Calculated properties

r²SCAN+rVV10//rev-vdW-DF2 gives CH3NC(CH3)NCH2 adsorbed on Ni/Si-terminated NiSi(111) (remark: the same calculation in rev-vdW-DF2 missed its lab check on binding energies) a ΔG_ads (harmonic approximation, 200 °C, 10 Pa) of -2.05 eV, a ΔG_ads (harmonic approximation, 300 °C, 10 Pa) of -1.73 eV and a ΔG_ads (harmonic approximation, 400 °C, 10 Pa) of -1.42 eV.